DFT results

Q: What does r2SCAN give for an O vacancy holding one H in amorphous In-Ga-Zn oxide (In:Ga:Zn = 2:1:3) (mean over sites) (remark: a learned potential made the glass; not checked against measurements; leaves out levels buried in the valence band, so may be too shallow; some of its traps are shallow in r2SCAN, and may ionise in a larger cell)?
A: The occupied defect-state KS energy minus CBM energy, charge -1 is -0.07 eV.

Task: estimate the HSE06 (relaxed in HSE06) result for H interstitial in amorphous InGaZnO₄ (mean across sites) (remark: a learned potential made the glass; not checked against measurements; leaves out levels buried in the valence band, so may be too shallow; some of its traps are shallow in r2SCAN, and may ionise in a larger cell).
Answer: filled Kohn-Sham defect level relative to the conduction band minimum (charge -1, as a hydroxyl beside two trapped electrons) -1.01 eV

Task: estimate the HSE06 result for a V_O filled by one H in amorphous Ga-Zn-O, Ga:Zn = 1:1 (average of 4 sites, each surrounded by 1 Ga + 2 Zn) (remark: a learned potential made the glass; not checked against measurements; leaves out levels buried in the valence band; some of its traps are shallow in r2SCAN, and may ionise in a larger cell).
Answer: occupied defect-state KS energy minus CBM energy, charge -1 -1.45 eV

Task: estimate the HSE06 (relaxed in HSE06) result for V_O in amorphous Ga-Zn-O (Ga:Zn = 1:5 at. ratio) (mean across sites) (remark: a learned potential made the glass; probably too shallow; leaves out levels buried in the valence band, so may be too shallow).
Answer: occupied defect-state KS energy minus CBM energy, charge 0 -1.60 eV

Task: estimate the r2SCAN result for an O vacancy in amorphous In-Ga-Zn oxide (In:Ga:Zn = 2:1:1) (mean over sites) (remark: a learned potential made the glass; probably too shallow; leaves out levels buried in the valence band, so may be too shallow; some of its traps are shallow in r2SCAN, and may ionise in a larger cell).
Answer: occupied defect-state KS energy minus CBM energy, charge 0 -0.68 eV